Q: What does hybrid DFT (HSE06) give for Zn_Hf defect near the interface between amorphous HfO2 and the amorphous InGa3Zn2O8 beneath it (1.3 Å from interface 2 in a-HfO2, coordinated by 6 O) (remark: one site in one model; shallow levels aren't counted)?
A: The preferred charge state for a Fermi level at the valence band top of amorphous InGa3Zn2O8 is 2 e and the stable defect charge for the Fermi level at the bottom of the conduction band of amorphous InGa3Zn2O8 is -2 e.